First-principles data

According to r²SCANh, β-Ga2Se3 (Cc) has a magnetic moment of 0.00 μB/atom.